Calculations on Ca2FeO3 (Immm) with BEEF-vdW (remark: not the ground state; doubtful: the gap is so narrow that the bands may be inverted) yield a hole effective mass (harmonic mean over directions) of 6.304 m₀.
With optB86b-vdW, we obtain for Hf4SSe7 (P3m1) a hole effective mass (harmonic mean over directions) of 0.261 m₀.
With DFT (PBEsol), we obtain for tetragonal AlB₄P₄Sb (I-4, no. 82) a hole effective mass (harmonic mean over directions) of 0.390 m₀, a G_VRH of 103.3 GPa, an E_Hill of 246.3 GPa, a C11 of 251.8 GPa and a C12 of 62.12 GPa.
Calculations on tetragonal KAgAl₂S₄ (I-42m, no. 121) with DFT (PBEsol) (remark: doubtful) yield a hole effective mass (harmonic mean over directions) of 2.062 m₀.
Calculations on MgCdZn2Se4 (P3m1) with DFT (r2SCAN) yield a hole effective mass (harmonic mean over directions) of 0.423 m₀.
Calculations on trigonal BaCa₂SrTaNbO₉ (P3m1, no. 156) with N12 (remark: doubtful) yield a hole effective mass (harmonic mean over directions) of 2.094 m₀.
With DFT (PBEsol), we obtain for monoclinic Li₂Al₂SSe₃ (C2, no. 5) a hole effective mass (harmonic mean over directions) of 0.595 m₀, a G_VRH of 17.99 GPa, an E_Hill of 47.13 GPa, a Poisson's ratio (Voigt–Reuss–Hill average) of 0.310 and a polycrystalline longitudinal sound velocity of 4.540 km/s.
With GAM, we obtain for trigonal SrCa₂S₃ (P-3m1, no. 164) a hole effective mass (harmonic mean over directions) of 0.579 m₀, a G_VRH of 36.06 GPa, an E_Hill of 87.98 GPa, a C11 of 98.17 GPa and a C12 of 27.91 GPa.